DFT results

* TlInI$_2$, sheet: r2SCAN (remark: doubtful) ionization energy 5.13 eV
* CdCl$_2$ (R$\bar{3}$m, #166), sheet, 5L: LDA ionization energy 8.09 eV